Calculations on a (010)-oriented Al4P3As surface (Cm) (3.9 Å thick) with PET-MAD-S 1.6 (machine-learned potential) yield a surface formation energy of 0.8 J m-2.
Calculations on the (010) surface of TaWSi4 (Cmmm) (15.9 Å film) with MACE-MPA-0 (machine-learned potential) yield a surface formation energy of 2.0 J m-2.
Calculations on the (11-20) facet of cadmium tin sulfide (CdSnS3) (R-3) (9.9 Å thick) with DFT (PBE) yield an average nearest-neighbor distance ⟨dNN⟩ of 2.479 angstrom, a slab thickness between the outermost nuclei of 9.552 angstrom and a closest atom–atom distance of 2.398 angstrom.
Calculations on stranskiite (CuZn2As2O8) with r2SCAN meta-GGA yield a largest on-site spin moment of 0.688 μB.
Calculations on the (11-20) facet of indium gallium aluminum arsenide (InGaAlAs3) (P3m1) (4.2 Å thick) with HSE06 hybrid DFT yield a theoretical electronic band gap of 2.4 eV.
Calculations on a (0001)-oriented quartz-type germanium(IV) oxide surface (7.6 Å thick) with PBE0@PBE yield a valence band maximum below the vacuum level of 10.0 eV.
With DFT (PBE), we obtain for the v_{Hf}⁰ defect in Hf2CN (R-3m) (28 atoms per supercell, pure elements as reference) (remark: doubtful: it includes the strain energy of another functional's geometry) a defect formation enthalpy ΔHf of 5.1 eV.
Calculations on a nanosheet of Ti2SeS3 with r2SCAN meta-GGA (remark: doubtful: it includes the strain energy of another functional's geometry) yield an E_mix (reference: TiS2 and TiSe2 sheets of the same type) of -1.726 meV per atom.